First-principles data

Within PET-MAD-S 1.6 (machine-learned potential), Pb2BaBN3 [P4/mmm, no. 123] is found to have a volume of 18.9 Å³/atom.